First-principles data

TlBiHgF$_{6}$ (space group #163) was studied in r2SCAN, where its nearest neighbours (Bi–F) equals 2.27 Å, its nearest neighbours (Hg–F) equals 2.32 Å and its nearest neighbours (Tl–F) equals 2.79 Å.

Within r2SCAN, Ca3Sc2TaN6 (space group C2/m) is found to have a nearest neighbours (Ta–N) of 2.14 Å, a nearest neighbours (Sc–N) of 2.25 Å and a nearest neighbours (Ca–N) of 2.42 Å.

Within r2SCAN, Sc4Ni13C4 (space group Cmmm) is found to have a nearest neighbours (C–C) of 1.35 Å, a nearest neighbours (Ni–C) of 1.83 Å, a nearest neighbours (Ni–Ni) of 2.35 Å and a nearest neighbours (Sc–Ni) of 2.55 Å.

PaNpPu$_{2}$S$_{4}$ (space group #10) was studied in r2SCAN, where its nearest neighbours (Pa–S) equals 2.79 Å, its nearest neighbours (Np–S) equals 2.80 Å and its nearest neighbours (Pu–S) equals 2.80 Å.

Within r2SCAN, La$_{2}$YMg (space group #44) is found to have a nearest neighbours (Y–Mg) of 3.24 Å and a nearest neighbours (La–Mg) of 3.40 Å.

SrCaPdO$_{3}$ (space group #44) was studied in r2SCAN, where its nearest neighbours (Pd–O) equals 1.99 Å, its nearest neighbours (Ca–O) equals 2.33 Å and its nearest neighbours (Sr–O) equals 2.40 Å.

Within r2SCAN, Li$_{2}$PbSnSeS$_{3}$ (space group #8) is found to have a nearest neighbours (Sn–S) of 2.40 Å, a nearest neighbours (Li–S) of 2.44 Å, a nearest neighbours (Sn–Se) of 2.52 Å and a nearest neighbours (Pb–S) of 2.84 Å.

LaSc$_{4}$Si$_{4}$ (space group #19) was studied in r2SCAN, where its nearest neighbours (Si–Si) equals 2.42 Å, its nearest neighbours (Sc–Si) equals 2.71 Å and its nearest neighbours (La–Si) equals 2.96 Å.

V4WRh5 (space group Pmmm) was studied in r2SCAN, where its nearest neighbours (V–Rh) equals 2.66 Å and its nearest neighbours (W–Rh) equals 2.69 Å.

KTlSn$_{2}$F$_{6}$ (space group #15) was studied in r2SCAN, where its nearest neighbours (Sn–F) equals 2.04 Å, its nearest neighbours (Tl–F) equals 2.53 Å and its nearest neighbours (K–F) equals 2.71 Å.

Within r2SCAN, CaRh$_{2}$RuO$_{6}$ (space group #146) is found to have a nearest neighbours (Ru–O) of 1.99 Å, a nearest neighbours (Rh–O) of 2.03 Å and a nearest neighbours (Ca–O) of 2.21 Å.

SrIn2P2 (space group P21/m) was studied in r²SCAN+rVV10, where its nearest neighbours (In–P) equals 2.59 Å and its nearest neighbours (Sr–P) equals 3.02 Å.

Within r2SCAN, Ca2RuP4 (space group Pbca) is found to have a nearest neighbours (P–P) of 2.21 Å, a nearest neighbours (Ru–P) of 2.34 Å and a nearest neighbours (Ca–P) of 2.93 Å.

YRuCuSi$_{2}$ (space group #119) was studied in r2SCAN, where its nearest neighbours (Cu–Si) equals 2.38 Å, its nearest neighbours (Ru–Si) equals 2.38 Å and its nearest neighbours (Y–Si) equals 3.07 Å.

Within r²SCAN+rVV10, K$_{2}$CdBr$_{4}$ (space group #4) is found to have a nearest neighbours (Cd–Br) of 2.59 Å and a nearest neighbours (K–Br) of 3.27 Å.

Within r²SCAN+rVV10, Cs2SnIBr3 (space group I4mm) is found to have a nearest neighbours (Sn–Br) of 2.88 Å, a nearest neighbours (Sn–I) of 3.22 Å, a nearest neighbours (Cs–Br) of 3.65 Å and a nearest neighbours (Cs–I) of 3.70 Å.

Within r2SCAN, Co$_{2}$CrTe$_{6}$ (space group #146) is found to have a nearest neighbours (Co–Te) of 2.54 Å and a nearest neighbours (Cr–Te) of 2.69 Å.

RbHgIrF$_{6}$ (space group #149) was studied in r2SCAN, where its nearest neighbours (Ir–F) equals 1.99 Å, its nearest neighbours (Hg–F) equals 2.36 Å and its nearest neighbours (Rb–F) equals 2.80 Å.

Within r2SCAN, GdOs$_{2}$CP (space group #63) is found to have a nearest neighbours (Os–C) of 1.88 Å, a nearest neighbours (Os–P) of 2.42 Å and a nearest neighbours (Gd–C) of 2.65 Å.

NiCu3 (space group R-3m) was studied in r2SCAN, where its nearest neighbours (Cu–Cu) equals 2.44 Å and its nearest neighbours (Ni–Ni) equals 2.44 Å.

Within r2SCAN, SrMnGa$_{2}$Ge (space group #123) is found to have a nearest neighbours (Mn–Ge) of 2.35 Å, a nearest neighbours (Mn–Ga) of 2.36 Å and a nearest neighbours (Sr–Ga) of 3.33 Å.

GdRh$_{4}$B$_{4}$ (space group #137) was studied in r2SCAN, where its nearest neighbours (B–B) equals 1.81 Å, its nearest neighbours (Rh–B) equals 2.20 Å and its nearest neighbours (Gd–Rh) equals 2.96 Å.

Sr3Zn7Al2 (space group R-3m) was studied in r2SCAN, where its nearest neighbours (Zn–Al) equals 2.66 Å, its nearest neighbours (Zn–Zn) equals 2.81 Å, its nearest neighbours (Sr–Al) equals 3.29 Å and its nearest neighbours (Sr–Zn) equals 3.29 Å.

Within r²SCAN+rVV10, LiBa2PaS5 (space group Cmc21) is found to have a nearest neighbours (Li–S) of 2.33 Å, a nearest neighbours (Pa–S) of 2.53 Å and a nearest neighbours (Ba–S) of 3.01 Å.

SrNi$_{5}$Ge$_{3}$ (space group #63) was studied in r2SCAN, where its nearest neighbours (Ni–Ge) equals 2.29 Å and its nearest neighbours (Sr–Ge) equals 3.17 Å.

Within r2SCAN, Pu$_{3}$GeC (space group #194) is found to have a nearest neighbours (Pu–C) of 2.41 Å and a nearest neighbours (Pu–Ge) of 3.23 Å.

Within r2SCAN, EuRhSiN (space group #129) is found to have a nearest neighbours (Si–N) of 1.71 Å, a nearest neighbours (Rh–Si) of 2.35 Å and a nearest neighbours (Eu–N) of 2.40 Å.

C10H18MnN4O10 (space group C2/m) was studied in r²SCAN+U+rVV10, where its nearest neighbours (H–O) equals 0.98 Å, its nearest neighbours (H–C) equals 1.08 Å, its nearest neighbours (C–O) equals 1.24 Å, its nearest neighbours (N–C) equals 1.33 Å, its nearest neighbours (C–C) equals 1.38 Å and its nearest neighbours (Mn–O) equals 2.19 Å.

RhGeTe (space group #61) was studied in r2SCAN, where its nearest neighbours (Rh–Ge) equals 2.45 Å and its nearest neighbours (Rh–Te) equals 2.69 Å.

Within r²SCAN+rVV10, K$_{8}$BaTe$_{6}$ (space group #121) is found to have a nearest neighbours (Te–Te) of 3.07 Å, a nearest neighbours (Ba–Te) of 3.36 Å and a nearest neighbours (K–Te) of 3.57 Å.

Ni$_{9}$Zn$_{2}$Sn (space group #123) was studied in r2SCAN, where its nearest neighbours (Ni–Ni) equals 2.48 Å, its nearest neighbours (Ni–Zn) equals 2.48 Å and its nearest neighbours (Ni–Sn) equals 2.56 Å.

Within r²SCAN+U, Cu3MgO4 (space group Pmm2) is found to have a nearest neighbours (Cu–O) of 1.93 Å and a nearest neighbours (Mg–O) of 2.01 Å.